Calculated properties

Formula; Space group; System; Method; CQ(⁶⁹Ga) [MHz]; Voronoi atomic spin population ρ [electrons]
wurtzite GaN; P63mc; Be on Ga's site, charge 0, spin 1/2, about C3v symmetry, nucleus: Ga with 4 N at 1.94 to 1.95 Å, 4.37 Å from the atom with the most spin, mean of 6 alike; PBEsol on HSE06 geometries; 2.15; 0.001